Calculated properties

Formula & System & Theory & Remark & Result \\
\hline
perovskite (SrTiO$_{3}$)_8 containing 6 Sr-site Nd and 6 Ti-site Al & one quasi-random cell, stress-free, space group Amm2, pseudocubic axes a ≤ b ≤ c & r2SCAN+rVV10 & not checked against measurements; omits the quantum motion that keeps real SrTiO3 non-polar; includes local shifts around the defects & mean Ti polar displacement along the a axis 0.000 Å; average polar displacement of Ti along b 0.017 Å; mean Ti polar displacement along the c axis 0.017 Å; ionic polarization calculated from formal charges 0.9 μC/cm2 \\
Mo monovacancy on the mixed Mo–Si termination of C11b MoSi$_{2}$(110) & surface reconstruction not considered & DFT (PBEsol) & not checked against measurements; this ideal face wouldn't be stable in equilibrium; may not be converged with the cell's size & effective formation energy with chemical potentials set by the stoichiometric bulk crystal at 300 °C 0.08 eV \\
one arsenic atom incorporated substitutionally on the tantalum sublattice 0.6 Å beneath the epsilon-TaN(10$\bar{1}$1) surface terminated by nitrogen & optimized geometry has As off its nominal site & BEEF-vdW on rescaled rev-vdW-DF2 geometries & the same calculation in rev-vdW-DF2 missed its lab check on pure metals; metastable, as the impurity lies lower away from the site & substitution energy E$_{sub}$ with AsH$_{3}$ gas minus 3/2 H$_{2}$ as the As reservoir and solid Ta as the Ta reservoir 0.62 eV \\
single W adatom on Mo(110) with 0.25 ML Ir substituted into the top layer & - & RPBE & the same calculation in r2SCAN+rVV10 missed its lab check on metal adatoms; the added element's arrangement is assumed & adatom adsorption energy, E$_{ads}$ = E(slab+atom) − E(slab) − E(atom) -6.395 eV \\